Computed values

[r²SCAN] interstitial H in amorphous In-Hf oxide (In:Hf = 5:1), mean over sites (remark: a learned potential made the glass; not checked against measurements; leaves out levels buried in the valence band, so may be too shallow; some of its traps are shallow in r2SCAN, and may ionise in a larger cell): occupied KS defect state energy referenced to the conduction-band minimum in the -1 charge state, as OH beside two trapped electrons = -0.41 eV
[HSE06] vacant O site in amorphous In–Sn oxide (In:Sn = 9:1), site mean (remark: a learned potential made the glass; probably too shallow; leaves out levels buried in the valence band, so may be too shallow; some of its traps are shallow in r2SCAN, and may ionise in a larger cell): ε_def − E_CBM (occupied Kohn-Sham level), q = 0 = -0.65 eV
[r²SCAN] single H trapped at an O vacancy in amorphous Sn–Zn–O with an Sn:Zn cation ratio of 1:2, site mean (remark: a learned potential made the glass; not checked against measurements; leaves out levels buried in the valence band, so may be too shallow; some of its traps are shallow in r2SCAN, and may ionise in a larger cell): ε_def − E_CBM (occupied Kohn-Sham level), q = -1 = -0.36 eV
[HSE06 (relaxed in HSE06)] an O vacancy in amorphous In2O3 (in cells of 150 atoms), mean over sites (remark: a learned potential made the glass; probably too shallow; leaves out levels buried in the valence band, so may be too shallow; some of its traps are shallow in r2SCAN, and may ionise in a larger cell): ε_def − E_CBM (occupied Kohn-Sham level), q = 0 = -0.79 eV